Calculated properties

- Ca4NiAu7 (space group P1): r2SCAN magnetization M 0.0 Bohr magnetons per atom